First-principles data

We ran rev-vdW-DF2 on Ti(CH2)(CH3) adsorbed on N/Ti-terminated TiN(100) and found that its net QTAIM charge on the adsorbate is -0.26 e, its work-function difference between the surface with and without the adsorbate, one adsorbate per 1.07 nm² is 0.40 eV and its highest harmonic vibrational frequency of the adsorbate is 3052 cm^-1.

When SiMe2(NMe2)2 adsorbed on β-Si3N4(0001) with 6.0 NH2 and 6.0 NH per nm² (molecularly adsorbed at 0.67 per nm²) is calculated with r²SCAN+rVV10, the net atoms-in-molecules (Bader) charge on the adsorbate is 0.01 e and the adsorption-induced change in vacuum level, ΔE_vac is -0.07 eV.

We ran rev-vdW-DF2 on CN adsorbed on the mixed aluminum/nickel-terminated (110) face of NiAl already covered with 10.7 oxygen atoms per square nanometer (0.94 nm² surface supercell) (remark: the surface itself rearranges) and found that its net QTAIM charge on the adsorbate is -1.18 e, its change in surface work function after adsorption is -0.08 eV and its highest harmonic vibrational frequency of the adsorbate is 1710 cm^-1.

We ran r²SCAN+rVV10 on Zr(NMe2)4 adsorbed on hydroxylated rutile SnO2(110), with 4.7 terminal OH and 4.7 bridging OH per nm² (molecularly adsorbed at 0.78 per nm²) (remark: the gap nearly closes, so it's sensitive to the cell and method; at best metastable, as a reacted form is lower in r2SCAN+rVV10) and found that its net atoms-in-molecules (Bader) charge on the adsorbate is 0.68 e, its adsorption-induced change in vacuum level, ΔE_vac is -1.84 eV and its size of the Hirshfeld-partitioned spin moment on the adsorbed species is 0.75 Bohr magnetons.